At the r2SCAN molecular dynamics level, the recoil ejection of MgF3 from the surface of fluorinated MgO(111), with 13.1 bridging F per nm² (collective outward surface-normal recoil of 19.11 eV on MgF3 with its co-shared ligands, 3 Mg-O and 6 F-Mg substrate bonds, Mg 0.96 Å below the highest atom, 0.91 nm² cell, 0 K, one trajectory) shows a maximum pull-back force F_max(MgF3) of 7.60 eV/Å, an upward displacement of the MgF3 at maximum restoring force of 0.690 Å, an emission angle θ with respect to the surface normal as the MgF3 comes clear of 0 °, a lateral kinetic energy of MgF3 as it clears the surface of 0.00 eV, a KE_rot + KE_vib of MgF3 as it clears the surface of 2.25 eV and an E_kin of the slab at the instant the ejected MgF3 clears the surface of 0.53 eV.